Formula, Space group, Method, Computed electronic band gap Eg with SOC included [eV]
PdIrSe₄, P2/m, r2SCAN+rVV10, 0.00
V₂W₂Mo₅, P-1, DFT (r2SCAN), 0.00
Rh₇Bi, Fm-3m, DFT (r2SCAN), 0.00
LiHg₂I, Cmcm, hybrid DFT (HSE06), 0.00
ordered BaAu₃In₀.₅Ga₀.₅, C2/m, DFT (r2SCAN), 0.00
YScPt₄In₂, P-6m2, DFT (r2SCAN), 0.00
La5SbTe5, C2/m, hybrid DFT (HSE06), 0.00
Ba₃Ag₂Sn₂, C2/m, DFT (r2SCAN), 0.00
BaMgPt₂Al, I-4m2, DFT (r2SCAN), 0.00
Ba₂MgSn₆, P-3m1, DFT (r2SCAN), 0.00
La₃Y₂Sb₃, P6₃/mcm, r2SCAN+rVV10, 0.00
LaIr₂SnP, P4/nmm, DFT (r2SCAN), 0.00